r²SCAN+rVV10 run on TlAuBr4 (C2/c), (111) surface finished: ionization energy = 7.08 eV
r²SCAN+U run on alpha-Cu3V2O8 (P-1), (001) surface finished: ionization energy = 7.24 eV
r²SCAN+rVV10 run on (0001) rhombohedral GeSb2Se4 surface (R-3m) finished: ionization energy = 5.45 eV
r²SCAN+rVV10 run on CuAlTeS (Cc), (010) surface finished: ionization energy = 5.40 eV